Computed values

Within PBE, CeNiSn (Pnma) (remark: doubtful: it includes the strain energy of another functional's geometry) is found to have a relative energy E$_{rel}$ (reference: P63/mmc structure) of -47.54 meV atom⁻¹.